Computed values

Q: What does transition-state theory on rev-vdW-DF2//r2SCAN+rVV10 give for tricarbonyl(trimethylenemethane)ruthenium adsorbed on a full inhibitor layer of aniline (bound by aniline → C6H6N* + H*; 1.7 per nm²), less one molecule per cell, on bare amorphous HfO2 (1.19 nm² cell) (remark: not checked against measurements; one patch of a glass that a learned potential made; the reference layer relaxed to a lower form; with estimated vibrations)?
A: The Arrhenius desorption activation energy of the intact molecule at 250 °C is 0.80 eV, the common logarithm of k_des in s⁻¹ for the molecularly adsorbed species leaving intact at 150 °C is 8.4, the common logarithm of k_des in s⁻¹ for the molecularly adsorbed species leaving intact at 250 °C is 10.2 and the common logarithm of k_des in s⁻¹ for the molecularly adsorbed species leaving intact at 350 °C is 11.4.